A defect pair of an indium-for-hafnium substitution and an indium-for-hafnium substitution (InHf–InHf) in monoclinic HfO2 (P2_1/c) (charge -1, spin 1/2, about C1 symmetry, nucleus: O with 2 Hf at 2.01 to 2.04 Å and 1 In at 2.22 Å, 2.74 Å from the atom with the most spin) was studied in DD-PBE0 on HSE06 geometries (remark: this charge is never the stable one), where its isotropic ¹⁷O hyperfine coupling a equals -4.82 MHz, its axial ¹⁷O hyperfine coupling b (A∥ = a + 2b) equals -6.91 MHz, its quadrupole coupling eQVzz/h of ¹⁷O equals 0.70 MHz and its net spin on the atom (in its Voronoi cell) equals 0.038 electrons. Al on Ge's site next to Si on Ge's site in alpha-quartz GeO2 (P3121) (charge 0, spin 1/2, about C1 symmetry, nucleus: O with 1 Si at 1.60 Å and 1 Al at 1.70 Å, 2.72 Å from the atom with the most spin) was studied in PBEsol on HSE06 geometries (remark: HSE06, which gave the structure, may spread the hole too far), where its isotropic ¹⁷O hyperfine coupling a equals -2.10 MHz, its axial ¹⁷O hyperfine coupling b (A∥ = a + 2b) equals -14.6 MHz, its quadrupole coupling eQVzz/h of ¹⁷O equals -3.20 MHz and its net spin on the atom (in its Voronoi cell) equals 0.094 electrons.